PBE+D3(BJ) predicts that In3GaS6 (R3, no. 146) has a mean atomic volume of 21.1 Å³ per atom.